CoCeNa₂F₈ (P2/m, #10) by r2SCAN+U -> CBM effective mass 17.00 m_e
HgKBr₂Cl (P2₁/m, #11) by DFT-HSE06 -> calculated bandgap 3.35 eV
Cu₂PtSc (I4/mmm, #139) by DFT-r2SCAN -> shortest Cu–Cu distance 2.69 angstrom, distance between the nearest scandium and platinum atoms 2.69 angstrom
Sr2BiScO6 (P21/c) by DFT-r2SCAN -> 6s orbital population per Bi atom (occupied states) 0.9, bismuth 6s band centre (filled states only, valence band top at zero) -8.21 eV, 6p orbital population per Bi atom (occupied states) 1.1, bismuth 6p band centre (filled states only, valence band top at zero) -3.62 eV, 3d orbital population per Sc atom (occupied states) 1.2, scandium 3d band centre (filled states only, valence band top at zero) -2.06 eV
FeMgSi₂O₆ (C2/c, #15) by r2SCAN+U shifted to the HSE06 gap -> static index of refraction (electronic only) 1.69, ion-clamped dielectric constant 2.85, refractive index at 589 nm 1.70, double refraction at long wavelengths 0.011, birefringence value (Δn) at λ = 589 nm 0.011, Abbe value 55 [experiment: FeMgSi2O6 (phase not stated): refractive index 1.724 (at 589 nm, middle principal value)]
W₂FeTlO₈ (P3̄m1, #164) by DFT-HSE06 -> calculated bandgap 3.72 eV
AlPd₆ (R3̄m, #166) by DFT-r2SCAN -> average interband ε₂ between 800 and 2500 nm 44
SbO2F (Pnna) by DFT-r2SCAN -> calculated Eg^dir 2.67 eV, calculated fundamental gap including spin–orbit effects 2.44 eV
PdGeSeS₂ (C2/m, #12) by r2SCAN+rVV10 shifted to the HSE06 gap -> calculated absorption onset relative to the band gap 0.32 eV, direct absorption onset at α = 10 μm⁻¹ 2.62 eV, coefficient of direct absorption for 589 nm light 0.00 per μm, ideal solar cell efficiency for a 0.5 μm thick absorber with direct absorption only 13.1 %
PuAg₂CaS₄ (I4̄m2, #119) by DFT-r2SCAN -> size of the spin moment per plutonium atom with spin-orbit interaction included 4.05 Bohr magnetons, total spin magnetic moment with spin-orbit coupling 3.99 μB per formula unit
C₈HKN₄O₂ (P2₁/c, #14) by r2SCAN+rVV10 -> mean Bader effective charge QB of K 0.90 e, mean Bader effective charge QB of C 0.78 e, mean Bader effective charge QB of O -1.22 e, mean Bader effective charge QB of N -1.30 e, mean Bader effective charge QB of H 0.51 e
RaLi₂GeS₄ (I4̄2m, #121) by r2SCAN with spin–orbit coupling -> VB spin splitting 1 meV, conduction-band spin splitting Δc 0.00 meV
yttrium hexaboride (Pm3̄m, #221) by DFT-r2SCAN -> Fermi-level DOS projected onto Y 4d orbitals (per eV per Y atom) 0.40, Fermi-level DOS projected onto B 2p orbitals (per eV per B atom) 0.060
Cu₂Nd₂Ba₄O₉ (P4̄n2, #118) by DFT-r2SCAN -> ⟨μ_spin(Cu)⟩ including induced moments 0.67 Bohr magnetons
ordered Rb₀.₅K₀.₂₅Na₀.₂₅I (P2/m, #10) by r2SCAN with spin–orbit coupling -> VB spin splitting 0.00 meV, linear spin-splitting coefficient for holes 0.00 eV Å, conduction-band spin splitting Δc 0.00 meV, spin-splitting coefficient α for conduction electrons 0.00 eV Å
GaNiCuF₆ (P3̄1c, #163) by r2SCAN+U -> Ni NQCC (absolute value) 1.48 MHz, highest nuclear quadrupole resonance frequency of nickel 0.740 MHz, principal EFG component Vzz at the Ga site 1.72 ×10²¹ V/m², ηQ(Ga) 0.00, Ga NQCC (absolute value) 7.10 MHz, highest nuclear quadrupole resonance frequency of gallium 3.55 MHz
La3Si2 (P4/mbm) by DFT-r2SCAN -> G-modulus 32.0 GPa, Young's modulus 81.2 GPa, negative ratio of transverse to axial strain 0.27, density 5.55 g/cm³, bulk modulus B 58.1 GPa, universal anisotropic index 0.27 [experiment: density 5.633 g/cm³ (X-ray)]
SnKCsSe₂S (C2/m, #12) by r2SCAN+rVV10 -> calculated Eg^dir 2.35 eV, calculated fundamental gap including spin–orbit effects 2.24 eV
C₁₃H₂₈N₂O₁₃ (P1, #1) by r2SCAN+rVV10 -> G-modulus 6.1 GPa, Young's modulus 16.7 GPa, negative ratio of transverse to axial strain 0.37, density 1.61 g/cm³, bulk modulus B 21.0 GPa, universal anisotropic index 8.6
MnTiSi₂ (Pbam, #55) by DFT-r2SCAN -> G-modulus 122 GPa, Young's modulus 290 GPa, negative ratio of transverse to axial strain 0.19, density 5.01 g/cm³, bulk modulus B 155 GPa, universal anisotropic index 0.04
Bi₃Ca₂ (Immm, #71) by r2SCAN+rVV10 (remark: metallic, and in good metals electrons carry most of the heat) -> Pugh's ratio B/G 2.54, longitudinal speed of sound 2.98 km s⁻¹, transverse sound velocity 1.51 km s⁻¹, average elastic wave velocity vm 1.69 km s⁻¹, Debye temperature θD 159 K, amorphous limit of the lattice thermal conductivity 0.33 W/m-K
FeHf₆Si₂ (P6̄2m, #189) by DFT-r2SCAN -> DOS at the Fermi level 0.76 per eV per atom
NiBiIO₆ (P3̄1c, #163) by DFT-HSE06 -> calculated Eg^dir 3.20 eV, calculated fundamental gap including spin–orbit effects 2.83 eV
UCrKO₆ (P2₁/c, #14) by r2SCAN+U -> 5f orbital population per U atom (occupied states) 2.5, uranium 5f band centre (filled states only, valence band top at zero) -2.30 eV, 2p orbital population per O atom (occupied states) 4.6, oxygen 2p band centre (filled states only, valence band top at zero) -3.00 eV